* FrBa2Co2F9 (R3m, No. 160): r2SCAN+U average Fr Bader charge 0.94 e, average Ba Bader charge 1.74 e, average Co Bader charge 1.52 e, average F Bader charge -0.83 e
* LaAgIn3 (I4mm, No. 107): r2SCAN real part of the dielectric function at 633 nm -3.2, dielectric loss factor ε″ at 633 nm wavelength 24
* AgAu4Al (Cmmm): r2SCAN absorption cross section per unit volume of a small sphere in water from 400 to 700 nm 26 μm²/μm³, absorption cross section per unit volume of a small sphere in water from 700 to 1350 nm 2.2 μm²/μm³
* Mn2Ir (Cmcm, No. 63): r2SCAN stiffness matrix element C11 237 GPa, stiffness matrix element C12 121 GPa, stiffness matrix element C13 119 GPa, stiffness matrix element C22 259 GPa, stiffness matrix element C23 102 GPa, stiffness matrix element C33 238 GPa
* Zr2NbPt9 (P4/mmm, No. 123): r2SCAN magnitude of e²qQ/h at the Nb site 18.5 MHz, highest-frequency Nb NQR line 3.09 MHz
* FeRu (P4/mmm, No. 123): r2SCAN imaginary part of the interband dielectric function at 3 eV 24, imaginary part of the interband dielectric function at 5 eV 7.5
* Zr2TiN2 (C2/m): r2SCAN bulk elastic modulus 203 GPa
* BaNiH6 (R-3m, No. 166): r2SCAN magnitude of e²qQ/h at the Ni site 6.81 MHz, highest-frequency Ni NQR line 3.41 MHz, main component V_zz of the EFG tensor at H 1.19 ×10²¹ V/m², H quadrupolar asymmetry parameter η_Q 0.17, magnitude of e²qQ/h at the H site 0.082 MHz, highest-frequency H NQR line 0.065 MHz
* CaAl2Si6O16 (P1): r2SCAN stiffness matrix element C45 1.6 GPa, stiffness matrix element C46 -8.3 GPa, stiffness matrix element C56 -0.3 GPa
* BaPd2Zn9 (I41/amd, No. 141): r2SCAN unscreened Drude plasma frequency ħω_p 3.55 eV, smallest principal value of unscreened ħω_p 3.47 eV, lowest plasmon energy ħω_pl 11.52 eV, plasmonic quality factor −ε_1/ε_2 at 633 nm 0.71, solar absorptance of an opaque sample 29 %, T_vis of a 10 nm film 25 %
* Cu4W3MoO16 (P1): r2SCAN energy offset ΔE to the next same-spin valence band 0.01 eV
* NaAgCl2 (R-3m, No. 166): r2SCAN shortest Ag–Cl bond length 2.78 Å, shortest Na–Cl bond length 2.80 Å
* half-Heusler ScPdBi: r2SCAN+SOC SOC-induced split-off energy of the valence band 0.50 eV, spin-orbit-induced spin splitting in the valence band 0.00 meV, spin-orbit-induced spin splitting in the conduction band 37 meV, linear spin-splitting coefficient of the conduction band 0.44 eV Å
* Hf4C2AsTe (P-6m2, No. 187): r2SCAN main component V_zz of the EFG tensor at Te 14.2 ×10²¹ V/m², Te quadrupolar asymmetry parameter η_Q 0.00
* Sr3Cu2Sn4 (C2/m, No. 12): r2SCAN E_form -0.54 eV atom⁻¹
* FeSb3(PO4)6 (R3): r2SCAN+U E_hull 0.0 meV per atom, ρ 3.69 g cm⁻³, ΔE_f with SOC -2.154 eV atom⁻¹